Computed values

* Ru2CuZn (No. 99): HSE06 enthalpy of formation 0.00 eV atom⁻¹
* Ti2Mg (Cmcm): PET-MAD-S 1.6 (machine-learned potential) enthalpy of formation 0.18 eV atom⁻¹